{"compound": "EuPtGe", "space_group": "P2₁3", "system": "Sr_Eu, 1 out of 8", "method": "PET-OMat-S (machine-learned potential)", "ΔE_sub [eV]": 0.12}
{"compound": "RbKSb₂S₄", "space_group": "C2", "system": "Ge_Sb (site 2 of 2), 1 out of 8", "method": "SevenNet-l3i5 (machine-learned potential)", "ΔE_sub [eV]": 0.02}